DFT results

[r2SCAN+D3(BJ)] Sn₂PtS₄Se₂ (space group C2/m), (100) in-plane biaxial strain of -0.5%: lowest zone-centre optic mode frequency (negative when imaginary) = 56.93 cm^-1
[PET-OMat-S (machine-learned potential)] SrAg₂PbS₄ (space group I4̄2m): lowest zone-centre optic mode frequency (negative when imaginary) = 54.01 cm^-1
[DFT-HSE06] Y2Ge2O7 (space group C2/m), +2% biaxial strain in the (001) plane, other dimensions held (remark: doubtful: two programs disagree under PBEsol): lowest zone-centre optic mode frequency (negative when imaginary) = 71.68 cm^-1
[HISS] GeSe₂ (space group I4₁/amd): lowest zone-centre optic mode frequency (negative when imaginary) = -114.5 cm^-1
[DFT-HSE06] SrCa₂SSe₂ (space group Immm), (001)-plane biaxial strain: -3.6%, cell clamped out of plane: lowest zone-centre optic mode frequency (negative when imaginary) = 116.0 cm^-1
[DFT-r2SCAN] Cu₂HgGeSSe₃ (space group Cm): lowest zone-centre optic mode frequency (negative when imaginary) = 35.86 cm^-1
[DFT-r2SCAN] RbLiGa2S4 (space group I-4): lowest zone-centre optic mode frequency (negative when imaginary) = 63.69 cm^-1
[DFT-r2SCAN] MgCdHgSe3 (space group Imm2): lowest zone-centre optic mode frequency (negative when imaginary) = 26.74 cm^-1, Tr(κL)/3 at room temperature = 1.404 W/m-K, lattice thermal conductivity (κxx + κyy + κzz)/3 at room temperature with one isotope per element = 1.423 W/m-K